Simulation summary

Compound, Space group, System, Functional, Remark, Result, lab value
CuAu-I ordered In0.5Ga0.5As, "P-4m2, No. 115", "C_As–Te_As center, In and Ga in alternate (001) planes (the real alloy is mostly random), charge 0, atom: Ga with 1 C at 2.00 Å, 2 As at 2.51 Å and 1 Te at 2.85 Å, 2.0 Å from the defect", r2SCAN ΔSCF, "such values missed their lab check, which had only other elements; one k-point can split like atoms by about 0.3 eV", core-level Ga 2p binding-energy shift (relative to the perfect crystal) 0.08 eV; initial-state part of the Ga 2p shift (relative to the perfect crystal) 0.02 eV; final-state (screening) part of the Ga 2p shift (relative to the perfect crystal) 0.06 eV, -
bixbyite yttrium oxide, -, "Zr_Y–H_i center, charge -1, spin 1/2, on the Y site with 6 O at a mean 2.28 Å, about C1 symmetry, nucleus: O with 1 Zr at 2.17 Å and 3 Y at 2.25 to 2.32 Å, 2.17 Å from the atom with the most spin", DD-PBE0 on HSE06 geometries, -, isotropic ¹⁷O hyperfine coupling a -7.07 MHz; axial ¹⁷O hyperfine coupling b (A∥ = a + 2b) -3.39 MHz; quadrupole coupling eQVzz/h of ¹⁷O -0.81 MHz; net spin on the atom (in its Voronoi cell) 0.057 electrons, -
Ir(CH2CHCH2)3* → Ir(CH2CHCH2)2* + CH2CHCH2* on Ir(111) precovered with 5.0 O atoms/nm², -, cell cross-section 1.61 nm^2, RPBE//rev-vdW-DF2, any barrier to entering the layer is left out; DFT didn't follow the whole path, energy of the transition state relative to the gas-phase reactant 0.67 eV, -
cubic tantalum, "Im-3m, No. 229", diffusion of interstitial Zn, DFT-r2SCAN, not checked against measurements; activation energies built on it missed their lab check, migration barrier (in all three dimensions) 0.25 eV, -
β-Si3N4(10-10) with NH2 and NH coverages of 4.5 and 4.5 nm⁻², -, "band of the antisymmetric N-H stretch of NH2 bonded to Si (one mode per cell) at the reacting site after the step N-H* + Hf(NMe2)4 → N-Hf(NMe2)3* + HNMe2, supercell cross-section 1.3 nm²", DFT-PBEsol, the product may have lower forms, mean length of the stretching bonds 1.020 Å, -
the aqueous cleavage of the Si-O bond of SiH3-OH by water (helped by H3PO4), -, "3 further explicit waters, etchant at 1 mol/L, associative path", ωB97M-V/SMD//B3LYP-D4, this method missed its lab check, gas-phase electronic part of the Gibbs energy barrier at 25 °C -8.0 kJ/mol; continuum solvation part of the Gibbs energy barrier at 25 °C 9.3 kJ/mol; zero-point part of the Gibbs energy barrier at 25 °C 11.0 kJ/mol; thermal enthalpy part of the Gibbs energy barrier at 25 °C 0.1 kJ/mol; entropic (-TΔS) part of the Gibbs energy barrier at 25 °C 44.7 kJ/mol, -
TiN(111)/Hf0.5Zr0.5O2/TiN(111) heterostructure with an orthorhombic Hf0.5Zr0.5O2 layer, -, Zr atom (bonded to 4 O at 2.08 to 2.35 Å and 1 Ti at 3.72 Å; 1.9 Å from the defect's centre; 2.8 Å into the orthorhombic Hf0.5Zr0.5O2 from the electrode's outer plane that the polarization points towards) at an O vacancy (4.4 Å into the orthorhombic Hf0.5Zr0.5O2 from the electrode's outer plane that the polarization points towards) in a stack, r2SCAN ΔSCF, "atoms' shifts narrowly missed their lab check; one small model of the interface; the stack's own moments are left out; without the defect, a final state screened by an electron from the metal, up to 1 eV under the poorly screened one; a final state screened by an electron from the metal, up to 1 eV under the poorly screened one", core-level Zr 3d binding-energy shift (relative to the same atom without the defect) -0.41 eV, -
trigonal Al3Pt2, "P-3m1, No. 164", "free-standing 1.06 nm thick (01-12) film, 15-monolayer film, J ∥ [2-1-10], 300 K", DFT-r2SCAN, not checked against measurements, ballistic conductance per width 6.52 G₀/nm; ballistic conductance per cross-sectional area 0.478 ×10¹⁵ S/m²; ratio to the bulk's ballistic conductance per area 0.988; ratio to the bulk's conductivity (at the same constant relaxation time) 0.766, -
gaseous BrF, -, name: bromine monofluoride, binary-encounter-Bethe (BEB) theory on G0W0 levels//ωB97X-D3(BJ), not checked against measurements, "electron-impact ionization rate coefficient (Maxwellian electrons, kT = 2 eV) 7.3e-17 m³/s; electron-impact ionization rate coefficient (Maxwellian electrons, kT = 3 eV) 7.2e-16 m³/s; electron-impact ionization rate coefficient (Maxwellian electrons, kT = 5 eV) 5.4e-15 m³/s; electron-impact ionization rate coefficient (Maxwellian electrons, kT = 10 eV) 3.1e-14 m³/s", -
adsorbed Cr monomer on fully F-capped Si(111) (one F per topmost Si), -, -, r2SCAN+rVV10, an idealized termination, distance to the nearest F atom (at the easiest hop's saddle) 2.11 Å; height above the clean surface's outermost atom (at the easiest hop's saddle) 0.17 Å; magnitude of its Hirshfeld spin moment (at the easiest hop's saddle) 4.47 μB, -
amorphous phase of In-Ga-Zn-O with 4:1:1 cation stoichiometry, -, "In atom (bonded to 5 O; 3.74 Å from the defect) at interstitial H (charge -1; as H on metal; nearest metals Zn at 1.7 Å, In at 1.8 Å, Ga at 2.8 Å, In at 3.3 Å and In at 3.4 Å)", DFT-r2SCAN, "such values missed their lab check, which had only other elements; a learned potential made the glass; usually not the lowest form at this charge", quadrupole coupling C_Q of ¹¹⁵In 122 MHz; field-gradient asymmetry η 0.50, -
gas-phase conversion of BCl3 to BCl2OC(CH3)(O) via protonolysis by CH3C(O)OH with release of HCl, -, -, transition-state theory with Eckart tunneling on r2SCAN-D4//ωB97X-D3(BJ), "the same calculation in ωB97M-V missed its lab check on rates; overstated, as the saddle lies below the reactants", "log10 of the rate constant in cm³ molecule⁻¹ s⁻¹ (100 °C, high-pressure limit) -10.9; log10 of the rate constant in cm³ molecule⁻¹ s⁻¹ (200 °C, high-pressure limit) -11.7; log10 of the rate constant in cm³ molecule⁻¹ s⁻¹ (300 °C, high-pressure limit) -12.1; log10 of the rate constant in cm³ molecule⁻¹ s⁻¹ (400 °C, high-pressure limit) -12.4", -
"perovskite CaTiO3:Na,Ta (1 Na_Ca + 1 Ta_Ti per 8 f.u.)", -, "stress-free P1 structure, one SQS configuration", DFT-PBEsol, not checked against measurements, theoretical band gap 2.50 eV, -
cubic platinum dialuminide, "Fm-3m, No. 225", "fluorite structure, isotropic tensile stress of 2 GPa held constant", RPBE, -, lattice constant a 6.010 Å, "PtAl2 (cF12, Fm-3m) at ambient pressure: a = 5.92 Å"
HfO2/SiO2/strained-Si0.75Ge0.25(001) stack (Si in-plane lattice parameter), -, O atom (bonded to 2 Si at 1.66 to 1.67 Å with an angle of 164°; 2.7 Å from the defect's centre; 2.8 Å into the amorphous SiO2 from the Si0.75Ge0.25/SiO2 interface at the channel's lower face) at interstitial H (charge +1; 2.8 Å into the amorphous SiO2 from the SiO2/HfO2 interface nearest the channel's lower face) in a stack, DFT-HSE06, one small model of the interface; the alloy is an ordered stand-in, intrinsic-atomic-orbital (IAO) charge of O (ground state) -0.90 e, -
tetragonal pentatungsten trisilicide, "I4/mcm, No. 140", "W5Si3-type phase, stretched in the [100] direction under uniaxial stress conditions", DFT-r2SCAN, -, "transverse strain (perpendicular to the load and to [010], at 15% tensile strain) -3.3 %; transverse strain (perpendicular to the load and to [010], at 17.5% tensile strain) -3.7 %; transverse strain (perpendicular to the load and to [010], at 20% tensile strain) -4.0 %; transverse strain (perpendicular to the load and to [010], at 22.5% tensile strain) -4.3 %; transverse strain (perpendicular to the load and to [010], at 25% tensile strain) -4.4 %", -
[Al(C9H6NO)(H2O)4]²⁺ in aqueous solution, -, "octahedral, singlet, ligand bound by 1 phenolic O and 1 ring N; ligand, in any protonation state: 8-hydroxyquinolinate", ωB97M-V/SMD//B3LYP-D4 with no outer waters, -, HOMO energy -8.224 eV; LUMO energy (may be a diffuse state) -0.182 eV; continuum solvation energy -888.4 kJ/mol; dipole moment (about the center of mass) 22.14 D, -
wurtzite GaN, P63mc, "interstitial Fe, net spin 4 μB at charge +2 and 3 μB at charge +1", DFT-r2SCAN, "the carrier changes its orbital on the way; a real capture probably passes through an excited state; such barriers missed their lab check, and real ones can be far lower", Marcus capture barrier (electron capture at charge +2) 0.08 eV; classical capture barrier from the configuration-coordinate curves (hole capture at charge +1) 0.26 eV; Marcus capture barrier (hole capture at charge +1) 0.09 eV, -
glassy ZrO2, -, "reaction Zr-O + CH3OH → Zr-OCH3 + H-O of one molecule with one Zr-O bond, single reaction site picked for a low TS: breaking bond 2.01 Å, first shell of attacked Zr 7 O, first shell of leaving O 2 Zr, angle at leaving atom 150°", PBE0-D3(BJ) on r2SCAN+rVV10 geometries, a learned potential made the glass, theoretical gap of the cell at Γ (before the molecule comes) 6.01 eV, -
clean (100)-oriented MgO surface, -, "C atom (in C2H6Al; bonded to 3 H and Al; one of 2 alike) of the adsorbed product of the step AlMe3 → AlMe2* + Me*, 0.71 nm⁻² coverage", r2SCAN ΔSCF on r2SCAN+rVV10 geometries, "its lab check passed, but had no case like this; the product may have lower forms", "core-level C 1s binding energy (from the vacuum level of the adsorbate-free surface, calibrated to one measured line) 287.61 eV", -
ruthenium, "P63/mmc, No. 194", "ordered alloy with P on 1 of 16 Ru sites, neutral Ru15P cell of symmetry Pm, in tension along [0001], other stresses relaxed", DFT-PBEsol, "the cell distorts with no load, and only one orientation of that was followed", true tensile stress (at 11% tensile strain) 33.6 GPa; true tensile stress (at 12.5% tensile strain) 32.6 GPa; true tensile stress (at 15% tensile strain) 31.6 GPa, -
amorphous In-Ga-Zn oxide (In:Ga:Zn = 3:2:1), -, "O atom (bonded to 2 Ga and 1 Zn; 3.01 Å from the defect) at an O vacancy (charge +2; the missing O was bonded to 1 In, 1 Ga and 2 Zn; nearest metals In at 2.2 Å, Zn at 2.3 Å, Ga at 2.5 Å, Zn at 2.6 Å and In at 3.6 Å)", DFT-r2SCAN, such values missed their lab check; a learned potential made the glass; includes a lasting rearrangement of the glass, quadrupole coupling C_Q of ¹⁷O 6.11 MHz; field-gradient asymmetry η 0.18, -
Cl diffusion along the Σ5 (310)[001] symmetric tilt grain boundary in fcc Cu, -, -, RPBE, the same calculation in r2SCAN missed its lab check, "activation energy including any defect formation (along [001]) 0.93 eV; activation energy including any defect formation (along [1-30]) 1.22 eV; activation energy in the easiest direction minus the bulk's -0.31 eV; activation energy in the easiest direction minus the bulk's, plus the segregation energy -1.47 eV", -
the reactant complex of the gas-phase ligand exchange TaH2(CH3O)3 + BH3 → TaH3(CH3O)2 + BH2OCH3, -, singlet, ωB97X-D3(BJ), -, Ta-O distance (bond that the reaction breaks) 1.89 Å; Ta-O Mayer bond order (bond that the reaction breaks) 1.15; B-H distance (bond that the reaction breaks) 1.29 Å; B-H Mayer bond order (bond that the reaction breaks) 0.54; Ta-H distance (bond that the reaction forms) 1.97 Å; Ta-H Mayer bond order (bond that the reaction forms) 0.38, -